Computed values

When niobium(IV) carbide (#225) (under [100] uniaxial tensile stress) is calculated with DFT-r2SCAN, the true tensile stress (at 1% tensile strain) is 6.06 GPa, the true tensile stress (at 2.5% tensile strain) is 13.9 GPa and the true tensile stress (at 5% tensile strain) is 23.8 GPa.
We ran DFT-PBEsol on an ordered alloy with Mg on 1 of 16 Ru sites in Ru (P63/mmc) (neutral Ru15Mg cell of symmetry P-6m2, in tension along [0001], other stresses relaxed) and found that its true tensile stress (at 15% tensile strain) is 33.5 GPa, its true tensile stress (at 17.5% tensile strain) is 32.9 GPa and its true tensile stress (at 20% tensile strain) is 31.6 GPa.
We ran DFT-PBEsol on cadmium(II) selenide (#186) (wurtzite-type, stretched along [0001] with transverse and shear stresses relaxed to zero) and found that its true tensile stress (at 1% tensile strain) is 0.60 GPa, its true tensile stress (at 2.5% tensile strain) is 1.52 GPa, its true tensile stress (at 5% tensile strain) is 3.09 GPa, its true tensile stress (at 7.5% tensile strain) is 4.69 GPa, its true tensile stress (at 10% tensile strain) is 6.23 GPa and its true tensile stress (at 12.5% tensile strain) is 7.60 GPa.
When vanadium disilicide (#180) (C40-type structure, tensile axis [10-10], uniaxial stress state) is calculated with DFT-r2SCAN, the true tensile stress (at 1% tensile strain) is 3.64 GPa, the true tensile stress (at 2.5% tensile strain) is 8.48 GPa, the true tensile stress (at 5% tensile strain) is 15.1 GPa, the true tensile stress (at 7.5% tensile strain) is 20.1 GPa, the true tensile stress (at 10% tensile strain) is 23.6 GPa and the true tensile stress (at 12.5% tensile strain) is 25.9 GPa.
When IrAl3 intermetallic (#194) (Na3As structure, under uniaxial tensile stress along [10-10]) is calculated with DFT-PBEsol, the true tensile stress (at 11.2% tensile strain) is 9.17 GPa and the true tensile stress (at 11.9% tensile strain) is 9.24 GPa.
We ran RPBE on cadmium(II) sulfide (#216) (under [110] uniaxial tensile stress) and found that its true tensile stress (at 1% tensile strain) is 0.48 GPa, its true tensile stress (at 2.5% tensile strain) is 1.18 GPa, its true tensile stress (at 5% tensile strain) is 2.28 GPa, its true tensile stress (at 7.5% tensile strain) is 3.26 GPa, its true tensile stress (at 10% tensile strain) is 4.12 GPa and its true tensile stress (at 12.5% tensile strain) is 4.84 GPa.
We ran DFT-r2SCAN on scandium trialuminide (#221) (L1₂ structure, superimposed hydrostatic tension of 2 GPa, [100] tension, other stresses relaxed, stress and strain relative to the dilated cell) and found that its true tensile stress (at 1% tensile strain) is 1.80 GPa, its true tensile stress (at 2.5% tensile strain) is 4.33 GPa, its true tensile stress (at 5% tensile strain) is 7.98 GPa, its true tensile stress (at 7.5% tensile strain) is 10.9 GPa and its true tensile stress (at 10% tensile strain) is 12.8 GPa.
We ran RPBE on hafnium disilicide (#63) (C49, cell axes c < a < b, [001] tensile loading with transverse stresses relaxed to zero) (remark: past the first instability in r2SCAN) and found that its true tensile stress (at 25% tensile strain) is 3.03 GPa.
We ran RPBE on metallic rhodium (#225) (under [221] uniaxial tensile stress) (remark: past the first instability in r2SCAN) and found that its true tensile stress (at 8.8% tensile strain) is 20.7 GPa, its true tensile stress (at 10% tensile strain) is 21.2 GPa, its true tensile stress (at 11.2% tensile strain) is 20.9 GPa and its true tensile stress (at 12.5% tensile strain) is 19.1 GPa.
We ran DFT-r2SCAN on indium(III) phosphide (#186) (wurtzite-type, stretched along [2-1-10] with transverse and shear stresses relaxed to zero) and found that its true tensile stress (at 15% tensile strain) is 9.49 GPa, its true tensile stress (at 17.5% tensile strain) is 10.2 GPa, its true tensile stress (at 20% tensile strain) is 10.7 GPa, its true tensile stress (at 22.5% tensile strain) is 11.1 GPa, its true tensile stress (at 25% tensile strain) is 11.3 GPa and its true tensile stress (at 27.5% tensile strain) is 11.3 GPa.
When tantalum trialuminide (#139) (TiAl3-type (D022) structure, pulled in tension along [100] under a constant hydrostatic pressure of 4 GPa, other stresses allowed to relax, with stress and strain zeroed at the pressurized state) is calculated with DFT-PBEsol (remark: past the first instability in r2SCAN), the true tensile stress (at 13.8% tensile strain) is 22.2 GPa, the true tensile stress (at 14.4% tensile strain) is 21.9 GPa and the true tensile stress (at 15% tensile strain) is 20.7 GPa.
When an ordered alloy formed by replacing 1 out of every 16 Ge atoms with Se in germanium (#227) (Ge15Se (F-43m), uncharged cell, stretched in the [111] direction with all other strains free to relax) is calculated with RPBE, the true tensile stress (at 1% tensile strain) is 0.59 GPa, the true tensile stress (at 2.5% tensile strain) is 1.71 GPa, the true tensile stress (at 5% tensile strain) is 3.41 GPa, the true tensile stress (at 7.5% tensile strain) is 4.84 GPa, the true tensile stress (at 10% tensile strain) is 6.05 GPa and the true tensile stress (at 12.5% tensile strain) is 6.96 GPa.